At the r2SCAN+rVV10 with HSE06 band edges level, tetragonal SnF4(001) contacted by tetragonal MoB(001) (remark: this method failed a lab check: a barrier's change between two metals on one substrate) shows a Schottky barrier to the conduction band of 0.0599 eV and a Schottky barrier to the valence band of 5.48 eV.
At the r2SCAN+rVV10 with HSE06 band edges level, a HfSe2/MoSeTe heterobilayer (remark: unreliable, as it has next to no gap; this method failed a lab check: barrier for holes) shows an Ev(MoSeTe) - Ev(HfSe2) of 0.802 eV.
At the DFT-r2SCAN level, Tl2Ge2O7 in P41212 shows a net magnetization of 0.0 μB per atom.
At the r2SCAN+rVV10 level, the trigonal SiTe2(10-10)/cubic KH(100) interface shows a closest atomic contact across the interface of 3.28 Å and an interface dipole Δ of 0.556 eV.
According to r2SCAN+rVV10, bilayer LiOH (remark: this method failed a lab check: normal stiffness) has an interfacial normal stiffness of 62.7 GPa/nm.
At the r2SCAN+rVV10 with HSE06 band edges level, Pm-3m LaPb3(111) on Fd-3m Ge(111) (remark: this method failed a lab check: a barrier's change between two metals on one substrate) shows a Schottky barrier to the conduction band of 0.541 eV and a Schottky barrier to the valence band of 0.130 eV.
According to DFT-r2SCAN, hexagonal Zr2Te (10-10) in P6_3/mmc, hexagonal has an E_vac − EF of 4.1 eV.
At the r2SCAN+rVV10 with HSE06 band edges level, cubic CaTe(100)/orthorhombic CdP2(010) shows an Ev(CaTe) - Ev(CdP2) of -0.770 eV and an Ec(CaTe) - Ec(CdP2) of -0.863 eV.
At the HSE06 with spin–orbit coupling level, the GaAsSb (Sb fraction 0.25)/GaAsSb (Sb fraction 0.0625) interface grown on AlAs0.875Sb0.125(001) shows an Ec(GaAs0.9375Sb0.0625) - Ec(GaAs0.75Sb0.25) of -0.0820 eV, an Ev(GaAs0.75Sb0.25) - Ev(GaAs0.9375Sb0.0625) of 0.192 eV, a theoretical Eg(GaAs0.75Sb0.25) of 0.887 eV and a theoretical Eg(GaAs0.9375Sb0.0625) of 0.998 eV.
At the r2SCAN+rVV10 level, the cubic Ag(111)/cubic Pt(111) interface shows a W_sep of 3.07 J m-2, a closest atomic contact across the interface of 2.65 Å and a contact potential difference Φ(Ag) − Φ(Pt) of -1.34 eV.
At the r2SCAN+rVV10 level, Pnnm NiSb2(101) on I4/mmm SnF4(001) (remark: this method failed a lab check: work of separation) shows a W_sep of 0.276 J m-2.
At the G₀W₀@r2SCAN level, tetragonal Zn8TeSe2S5 in I-4, tetragonal (start: r²SCAN) shows a lowest direct Eg^QP (G0W0 from r2SCAN) of 3.05 eV and a r2SCAN-based G0W0 direct–fundamental gap difference of 0.00 eV.
According to r2SCAN+rVV10 with HSE06 band edges, cubic ZnSe(110)/rhombohedral CdCN2(11-20) has an Ev(ZnSe) - Ev(CdCN2) of 0.506 eV and an Ec(ZnSe) - Ec(CdCN2) of -0.750 eV.
At the DFT-r2SCAN level, a stack with a mixed oxide of barium (75%) and protactinium (25%) between amorphous SiO2 and amorphous HfO2 (remark: a learned potential made the glass) shows a change in threshold voltage of -0.950 V, a thickness increase of 3.20 Å and a ΔE per cation vs. crystalline oxide of -1.20 eV.
According to DFT-r2SCAN, orthorhombic Zr3Te in Amm2, orthorhombic has a mean atomic volume of 24 A^3/atom.
At the DFT-HSE06 level, tetragonal Sr2CaCd2Sb2F4 in I4/mmm, tetragonal (remark: or more) shows a largest principal hole effective mass (HSE06) of 50 m₀.
According to r2SCAN+rVV10, tetragonal Tl5Pb2Cd6Te5F11 in P-4m2, tetragonal (spin-unpolarized) has a ΔEf of -1.6 eV/atom.
At the r2SCAN+rVV10 level, MoSe2 on PtSTe shows an adhesion energy of 16.0 meV/Å^2, an interfacial distance of 3.70 Å and an interface dipole Δ of 0.0708 eV.
According to r2SCAN+rVV10, the monolayer antimonene/HfTe2 interface has an unrelaxed work of separation W_sep of 0.236 J m-2, a vertical separation dz at the interface of 3.55 Å, a contact work function of 4.88 eV and a VL shift on addition of the two-dimensional layer of -0.0312 eV.
According to r2SCAN+rVV10, P-421c Pd4S(001) on Pnma TiSi(110) has a W_sep of 4.22 J m-2, a closest atomic contact across the interface of 2.28 Å and a contact potential difference Φ(Pd4S) − Φ(TiSi) of 0.292 eV.
According to r2SCAN+rVV10 with HSE06 band edges, Fm-3m Li2O(111) on Fm-3m CaF2(111) has an Ev(Li2O) - Ev(CaF2) of 4.43 eV and an Ec(Li2O) - Ec(CaF2) of 1.60 eV.
At the r2SCAN+rVV10 level, the tetragonal MoB(001)/cubic SrS(100) interface, coincidence cell 2 (remark: this method failed a lab check: work of separation) shows a W_sep of 0.786 J m-2.
At the r2SCAN+rVV10 level, the rhombohedral AlF3(01-12)/monoclinic ScTaO4(010) interface shows a W_sep of 1.11 J m-2, a closest atomic contact across the interface of 1.91 Å and an interface dipole Δ of 2.54 eV.
According to DFT-r2SCAN, La4Au2O9 in P-421c has a shear modulus of elasticity of 46 GPa and an E of 120 GPa.